First-principles data

Compound	Symmetry	Case	Theory	Remark	Computed band gap [eV]	experiment
Cs5RbAu2Br4	C2, no. 5	-	evGW0@PBEsol	-	5.5	-
W2NbSb	P4_2/mmc, no. 131	fixed Ta2NbSb cell	HSE03+SOC	-	0.0	-
In2Al3P2Sb3	R3m, no. 160	at 0.5 GPa	HSE06	-	0.5	-
Li2RhO2F	P-3m1	-	r²SCAN+D3(BJ)	-	2.2	-
Al4N3P	Cm	+1.5% shear strain between [010] and [100]	HSE06	-	1.2	-
TiSn3S6Te2	P3m1, no. 156	under uniaxial strain of -4.5% in the [11-20] direction, other dimensions fixed	rVV10	-	0.0	-
Ag2CuGeS4	I-4, no. 82	-	PBEsol	-	0.0	-
Zn4SSe3	P3m1, no. 156	-0.5% (0001) biaxial strain	evGW@r²SCAN	-	3.1	-
RbCaAuS2	Cmme	-	vdW-DF-C09	doubtful: it relaxed to a cell whose proportions differ from the given one's by over 8%	2.2	-
ilmenite-type MgSnO3	-	-	PBEsol	-	2.7	MgSnO3 (phase not stated): optical gap = 3.38 eV (film, direct allowed, spray-deposited from 1:1 Mg:Sn solution, annealed at 500 C, Tauc plot)
InGaSbP	P4/nmm	on the lattice of InGaSbAs	HSE06	-	0.0	-
MgCdSi2Sb2P2	C2	-	HSE06	-	1.2	-